How well do first-principles methods describe 9R-ZnS?

### Lattice constant c
| source | value | notes |
|---|---|---|
| r²SCAN | 28.07 Å | calculated |
| LDA | 27.6 Å | calculated |
| GGA-PBEsol | 27.91 Å | calculated |
| GGA-PBE | 28.32 Å | calculated |
| HSE | 28.23 Å | calculated |
| measured | 28.08 Å | 9R, hexagonal axes |

### Density
| source | value | notes |
|---|---|---|
| HSE | 4.05 g/cm³ | calculated |
| GGA-PBE | 4.019 g/cm³ | calculated |
| LDA | 4.334 g/cm³ | calculated |
| GGA-PBEsol | 4.204 g/cm³ | calculated |
| r²SCAN | 4.132 g/cm³ | calculated |
| measured | 4.13 g/cm³ | matraite (3R), calculated from cell for pure ZnS, X-ray |

### Lattice constant a
| source | value | notes |
|---|---|---|
| HSE | 3.835 Å | calculated |
| GGA-PBEsol | 3.786 Å | calculated |
| LDA | 3.741 Å | calculated |
| GGA-PBE | 3.843 Å | calculated |
| r²SCAN | 3.808 Å | calculated |
| measured | 3.82 Å | 9R |